First-principles data

HSE06 run on CsCl-type TiRu, Nb_{Ti}, 1 in 16 finished: DOS within ~0.4 eV of E_F = 0.193 states/eV per atom
PBEsol run on MnPd6Sb (space group P4/mmm) finished: DOS within ~0.4 eV of E_F = 0.666 states/eV per atom, spin polarization near the Fermi level = 12.30 %, maximum local spin moment = 3.867 μB
AM05 run on Ti2ZnN MAX phase, Bi_{Ti}, 25% Bi finished: DOS within ~0.4 eV of E_F = 0.477 states/eV per atom
r2SCAN+SOC run on Ca2Au4InAl3 (space group No. 115) finished: DOS within ~0.4 eV of E_F = 0.390 states/eV per atom